First-principles data

amorphous SiO2 sandwiched between W(110) electrodes with 1.8 additional O atoms/nm², O atom (bonded to 1 Si at 1.64 Å and 2 W at 2.07 to 2.20 Å; 2.5 Å from the defect's centre; 1.6 Å into the amorphous SiO2 from the electrode's outer plane) at a W vacancy (in the electrode's outer plane) in a stack
functional: LAK ΔSCF on r2SCAN geometries
remark: atoms' shifts narrowly missed their lab check; one small model of the interface; the stack has a lower, rebuilt form
core-level O 1s binding-energy shift (relative to the same atom without the defect): -0.40 eV

clean rutile-TiO2(110) slab, F atom (in F4Mo; bonded to Mo; F-Mo 1.91 Å) of reacted MoF6 (split into F4MoO (with O from the slab, on O and Ti) and 2 × F (on Ti)), at a coverage of 0.87/nm²
functional: HSE06 ΔSCF on r2SCAN+rVV10 geometries
remark: not checked against measurements; other products may be lower
core-level F 1s binding-energy shift (relative to F bonded to Mo in gaseous MoF6): -4.27 eV

acac(ads) + NH3(ads) → Hacac(ads) + NH2(ads) on Rh(100), Hacac: acetylacetone (enol), acac: acetylacetonate
functional: optB88-vdW//rev-vdW-DF2
remark: the same calculation in rev-vdW-DF2 missed its lab check
activation barrier from the separately adsorbed reactants: 0.74 eV

fluorinated (-111)-oriented slab of monoclinic ZrO2 with 18.0 × 10¹⁴ fluorine atoms per cm², reaction Zr(NMe2)* + F* + Ga(NMe2)3(g) → Zr(NMe2)2* + GaF(NMe2)2(g) at a top Zr atom (originally bonded to 6 F; already out on the surface, 6.4 Å from its lattice site), reconstructed surface, 1.33 nm² cell
functional: HSE06-D3(BJ)//r2SCAN+rVV10
remark: not checked against measurements; includes a rearrangement of the surface; the surface has many rebuilt forms, and lower ones may exist; the surface is metastable, as it has a lower form
reaction energy of the ligand's uptake: 0.19 eV

cubic In2O3, molybdenum dopant on an indium site adjacent to an aluminum dopant on an indium site, charge +1, spin 1, on the In site with 6 O at a mean 2.18 Å and the In site with 6 O at a mean 2.19 Å, about C1 symmetry, nucleus: In with 6 O at 2.13 to 2.28 Å, 3.31 Å from the atom with the most spin
functional: HSE06 hybrid DFT
remark: the isotropic part lacks core polarization
principal ¹¹⁵In hyperfine value (smallest in size): 86.3 MHz
principal ¹¹⁵In hyperfine value (middle in size): 86.6 MHz
principal ¹¹⁵In hyperfine value (largest in size): 89.8 MHz

dissociation of adsorbed H2 into 2 adsorbed H atoms on Ru(10-15) at a H precoverage of 14.8 nm⁻², A = 1.35 nm²
functional: r2SCAN+rVV10//rev-vdW-DF2
remark: the same calculation in rev-vdW-DF2 missed its lab check on clean surfaces' barriers; the layer has a lower arrangement that the search missed
energy of the transition state relative to the gas-phase reactant: -0.45 eV
energy of the transition state less that on the clean surface, both relative to the gas: 0.25 eV

amorphous indium gallium zinc oxide with an atomic ratio of In:Ga:Zn = 2:1:2, O atom (bonded to 1 In and 3 Zn; 3.46 Å from the defect) at interstitial H (charge -1; as a hydroxyl; nearest metals Zn at 2.4 Å, In at 2.5 Å, Zn at 2.6 Å, Zn at 3.0 Å and In at 3.0 Å)
functional: r2SCAN meta-GGA
remark: such values missed their lab check; a learned potential made the glass; it may ionize in a larger cell; metals trap two of the electrons, and in HSE06 such forms are almost never as stable as charge +1; includes a lasting rearrangement of the glass
quadrupole coupling C_Q of ¹⁷O: -1.76 MHz
field-gradient asymmetry η: 0.24

reaction Ni(CH2CHCH2)(Cp)* → Ni(Cp)* + CH2CHCH2* on Si-terminated NiSi2(111) precovered with 15.6 Si per nm², A = 1.15 nm²
functional: RPBE//rev-vdW-DF2
remark: the surface itself rearranges; the layer rearranges into a lower form than its reference; the barrier may be far too high, as the path may not begin at the reactant's lowest pose; the path may rise further; only an estimate, as no saddle converged
activation barrier from the adsorbed reactant: 1.08 eV